First-principles data

According to TPSS, B3N2As (space group R32) has a mean electron effective mass of 0.85 electron masses. According to PBEsol, rhombohedral Ga4InAs4Sb (space group R3m) has a volume of 24.9 Å³ per atom. According to vdW-DF-cx, tetragonal Ga2NiFe5 (space group I4/mmm) has a net magnetic moment of 1.49 μB per atom. According to r²SCAN+D3(BJ)-ATM, La2SeSO6Cl2 (space group Pm) (remark: doubtful) has a mean electron effective mass of 3.19 electron masses. At the MACE-MPA-0 (machine-learned potential) level, cubic SnMg4GeO8 (space group F-43m) shows a formation energy of -2.42 eV per atom. At the LDA level, Al3B2As4Sb (space group R3m) shows a density of states within about 0.2 eV of the Fermi level of 0.093 states/eV per atom. At the PBEsol+D3(BJ) level, SrCO3 (space group R3m) (+2% uniaxial strain along [1-100], other dimensions held) shows a computed band gap of 4.41 eV. According to SOGGA, tetragonal CdRb2F2I2 (space group I4/mmm) has a static dielectric constant of 7.8. At the PET-MAD-S 1.6 (machine-learned potential) level, orthorhombic ZnMg2CdSeTe3 (space group Amm2) shows a formation energy of -0.87 eV per atom. According to rev-vdW-DF2, trigonal Li2SrS2 (space group P-3m1) (remark: without LO-TO splitting) has a highest zone-center phonon frequency of 388 cm⁻¹. According to PBEsol+D3(BJ), trigonal InLiP (space group P-3m1) has a mean electron effective mass of 0.34 electron masses. At the HSE06 level, hexagonal V2CPb (space group P63/mmc) shows an elastic constant C33 of 221.9 GPa, an elastic constant C44 of 61.07 GPa, a Poisson's ratio (Hill average) of 0.310, a longitudinal speed of sound in a polycrystal of 4.738 km/s, a transverse speed of sound in a polycrystal of 2.486 km/s and an elastic Debye temperature of 342.4 K. According to MGGAC, orthorhombic AgLiSe (space group Cmme) has a hole mass (harmonic mean over directions) of 0.547 m_e. According to WC, orthorhombic NiCoB2 (space group Amm2) has a density of states within about 0.2 eV of the Fermi level of 0.514 states/eV per atom and a mean Fermi velocity of 3.280 10⁵ m/s. According to LDA, Ba4Au2CuAgAs4 (space group Imm2) has a volume of 25.3 Å³ per atom. At the PBEsol level, tetragonal NiPd2Ta (space group P4/mmm) (biaxial ε∥ = -1.2%, (001) plane) shows a lowest optical phonon at the zone centre (negative if imaginary) of 114.1 cm⁻¹.